formula  symmetry  method  specific isochoric heat capacity c$_v$ at T = 298 K [J/(g K)]
defect stannite ZnGa$_2$Se$_4$  -  DFT (r2SCAN)  0.316
SmSF  No. 129  DFT (r2SCAN)  0.336
La3GaOS5  Pnma  DFT (r2SCAN)  0.344
YAP (YAlO$_3$)  -  DFT (r2SCAN)  0.548
Er$_3$GaS$_6$  No. 36  DFT (r2SCAN)  0.298
CdIn$_2$GeN$_4$  No. 121  DFT (r2SCAN)  0.321
Ga$_2$ZrI$_6$  No. 148  r2SCAN+rVV10  0.222
In$_2$CrVO$_6$  No. 146  r2SCAN+U  0.446
CdBeSe$_2$  No. 122  DFT (r2SCAN)  0.318
CaZnGe$_2$O$_6$  No. 15  DFT (r2SCAN)  0.534
ordered GeSe$_{1.5}$S$_{0.5}$  No. 8  r2SCAN+rVV10  0.333
Sr$_3$Fe$_3$SbSi$_2$O$_{14}$  No. 150  r2SCAN+U  0.504
OsSb$_2$  No. 58  DFT (r2SCAN)  0.164
LiNbO3-type MgTiO3  R3c  DFT (r2SCAN)  0.758
MgMo2O7  P21/c  DFT (r2SCAN)  0.554
LaCuMgSe3  P21/m  DFT (r2SCAN)  0.310
cubic SrMnO$_3$  -  r2SCAN+U  0.523
BaAl$_2$O$_4$  No. 40  DFT (r2SCAN)  0.483
α-Zn$_3$V$_2$O$_8$  -  DFT (r2SCAN)  0.575
Rb$_6$AuI$_3$Br$_2$  No. 12  r2SCAN+rVV10  0.237
NaNd$_3$GeS$_7$  No. 173  DFT (r2SCAN)  0.363
RbPbI$_3$  No. 62  r2SCAN+rVV10  0.184
PbAlO(BO$_3$)  No. 62  DFT (r2SCAN)  0.366
Li$_4$GeO$_4$  No. 63  DFT (r2SCAN)  0.952